First-principles data

monoclinic ordered Hf$_{0.5}$Ti$_{0.5}$S$_{2}$ [P2/m, no. 10], free-standing 2D crystal, 2-layer-thick film; DFT-LDA; calculated minimum direct band gap 0.210 eV